First-principles data

Within Tsu-Esaki tunnelling with the PBEsol/HSE06 barrier and PBEsol band mass, the SiO₂(0.7 nm)/HfO₂(1.8 nm)/HfN structure having 1 Al and 1 Sc in its capping plane, 3 atom(s) missing from its oxygen plane and 4 missing from its contact plane is found to have a log10 of the gate leakage current density of -4.81 A/cm².
Within Tsu-Esaki tunnelling with the PBEsol/HSE06 barrier and PBEsol band mass, MoC/2.2 nm HfO₂/1 nm SiO₂ (cap plane: 2 Sc, contact plane: 3 Ta + 1 Ti) is found to have a log10 of the gate leakage current density of -5.14 A/cm².
Within Tsu-Esaki tunnelling with the PBEsol/HSE06 barrier and PBEsol band mass, the TiN/HfO₂ (2.75 nm)/SiO₂ (0.4 nm) gate stack with 2 Sc in the cap plane, 3 vacancies in the oxygen plane, 4 vacancies in the contact plane and 1 O in the second plane is found to have a log10 of the gate leakage current density of -8.33 A/cm².